Simulation summary

When Si2Te3 (space group P-31m, No. 162) is calculated with rVV10, the bulk elastic modulus is 32 GPa.

When Li2RaGeSe4 (space group I-42m) is calculated with PET-MAD-S 1.6 (machine-learned potential), the wavenumber of the lowest-lying optical phonon at the Brillouin zone centre (negative if imaginary) is 51.10 cm⁻¹.

When the (100) facet of Ca2HfO4 (space group Pbam, No. 55) (8.5 Å slab) is calculated with mTASK, the electron affinity χ is 0.77 eV.

When a nickel substitutional on aluminum in FeSi-type AlPd (on 1 of 16 sublattice sites) is calculated with r²SCAN, the a-axis lattice constant is 4.856 angstrom, the average nearest-neighbor distance at the 7-coordinate dopant site is 2.639 angstrom and the relative change in volume per atom is -0.534 %.

We ran optB88-vdW on a neutral O interstitial in Sr3Ni3Ga4 (space group R3m) (30-atom cell, from the pure elements) (remark: doubtful: it includes the strain energy of another functional's geometry) and found that its defect formation enthalpy ΔHf is -3.86 eV.

When neutral palladium on the indium site (next to 1 Al, 5 In and 8 Pd) in AlIn3Pd4 (space group P4/mmm, No. 123) (cell size N_atoms = 32) is calculated with r²SCAN, the average DOS within approximately ±0.4 eV of the Fermi level is 0.337 states/eV per atom.

We ran r²SCAN+rVV10 on a free-standing 2D crystal of F3OW (space group Cmcm, No. 63) (N = 2 layers) and found that its average DOS within approximately ±0.2 eV of the Fermi level is 0.745 states/eV per atom.

When a nickel substitutional on cobalt (next to 8 Si) in Co3MoSi5 (space group I-4m2, No. 119) (on 1 of 12 sublattice sites) is calculated with SevenNet-0 (machine-learned potential), the substitution energy E_sub is 0.04 eV.

We ran r²SCAN on a neutral Al-on-Co antisite in CoAl3 (space group Cmcm) (24-atom cell) and found that its average outward displacement of the defect's nearest neighbors is 0.073 angstrom and its maximum displacement of a host atom from its unrelaxed position is 0.290 angstrom.

We ran vdW-DF3-opt1 on the (100) surface of PtAg3 (space group I4/mmm) (8.1 Å film) (remark: doubtful: it includes the strain energy of another functional's geometry) and found that its E_surf is 1.42 J m-2.

We ran HSE06 on the (110) facet of CHf2N3Nb2 (space group P2/m, No. 10) (8.0 Å slab) and found that its calculated energy gap is 0.00 eV.

When a (111) slab of NNi6Pd2 (approximately 8 Å thick, indexed in the unit cell of the ordered structure) is calculated with HSEsol (remark: doubtful: this k-mesh is coarse for a metal), the work function is 5.34 eV.

When As2Ba2Cd (space group Ibam, No. 72) is calculated with r²SCAN, the E_form is -1.13 eV/atom.

When As3Fe2Ti4 (space group Amm2, No. 38) is calculated with r²SCAN, the net magnetic moment μ is 0.45 Bohr magnetons per atom.

We ran HSE06 on neutral scandium on the molybdenum site in B2MoSc (space group Amm2, No. 38) (28-atom host supercell, chemical potentials taken from the elemental phases) (remark: doubtful: it includes the strain energy of another functional's geometry) and found that its defect formation enthalpy ΔHf is 0.50 eV.

We ran r²SCAN on an aluminum substitutional on tin (next to 1 Ge and 3 Sn) in Ge7Sn5 (space group P3, No. 143) (on 1 of 15 sublattice sites) and found that its a-axis lattice constant is 7.341 angstrom, its c lattice constant is 7.055 angstrom, its average nearest-neighbor distance at the 4-coordinate dopant site is 2.604 angstrom and its relative change in volume per atom is -1.142 %.

We ran HISS on neutral boron in an interstitial position in C3Nb2Ta4 (space group P3m1, No. 156) (cell size N_atoms = 36) and found that its average DOS within approximately ±0.4 eV of the Fermi level is 0.208 states/eV per atom.

We ran GGA-PBEsol on the (110) facet of Al2Se3 (space group Imm2, No. 44) (10.9 Å slab) and found that its electron affinity χ is 4.30 eV.

When N substituting for C (next to 6 W) in NbW2C3 (space group P-6m2) (1 in 12) is calculated with optB88-vdW (remark: doubtful: it includes the strain energy of another functional's geometry), the substitution energy E_sub is -1.72 eV.

We ran HSEsol on AsIn3NSb (space group Cm, No. 8) and found that its average DOS within approximately ±0.4 eV of the Fermi level is 0.132 states/eV per atom.

We ran MACE-MPA-0 (machine-learned potential) on a neutral gold vacancy defect (site 3 of 5) in AgAu12Zn3 (space group P4/mmm, No. 123) (32-atom host supercell, chemical potentials taken from the elemental phases) and found that its defect formation enthalpy ΔHf is 0.42 eV.

When the (10-10) facet of Bi2In6Ni (space group P-62m, No. 189) (20.6 Å slab) is calculated with GGA-PBEsol, the work function is 4.15 eV.

We ran HSE06 on a lead substitutional on zinc in B3 OZn (dopant: Pb, 12.5%) and found that its calculated maximum bandgap in the neighbourhood of the Fermi energy is 1.737 eV and its calculated energy separation between the highest filled and lowest empty states is 1.737 eV. When undoped OZn (zinc blende, F-43m) is measured, the band gap is 3.27 eV.

When InSc2Zr (space group I4/mmm, No. 139) is calculated with r²SCAN, the E_form is -0.28 eV/atom.

We ran r²SCAN on a neutral tin vacancy defect (site 6 of 6) in Ge5SiSn6 (space group P3m1, No. 156) (36-atom host supercell, chemical potentials taken from the elemental phases) and found that its defect formation enthalpy ΔHf is 0.89 eV.

When a chlorine substitutional on oxygen (6-fold site) in Ca4F2O3 (space group C2/m, No. 12) (on 1 of 9 sublattice sites) is calculated with GGA-PBEsol, the maximum local spin moment is 0.037 Bohr magnetons.

We ran HSE06 on Pd substituting for Pt (9-fold site) in HfPt2NiSi4 (space group Pm) (1 in 8) and found that its average DOS within approximately ±0.4 eV of the Fermi level is 0.250 states/eV per atom.

When W substituting for Mo in Zr2MoRh (space group P4/mmm) (1 in 8) is calculated with GGA-PBEsol, the average DOS within approximately ±0.4 eV of the Fermi level is 0.797 states/eV per atom.

When the (100) facet of Br5InTl4 (space group I4/m, No. 87) (10.3 Å slab) is calculated with LDA, the E_vac − E_VBM is 5.58 eV.

When G-phase Al12Mn is calculated with rev-vdW-DF2, the average DOS within approximately ±0.4 eV of the Fermi level is 0.305 states/eV per atom.

When As2CsKMg2 (space group P4mm, No. 99) is calculated with LDA, the conduction-band effective mass is 0.12 m_e.

We ran GGA-PBEsol on the (11-20) facet of Cl4CuLi3 (space group R3m, No. 160) (3.8 Å slab) and found that its E_surf is 0.20 J m-2.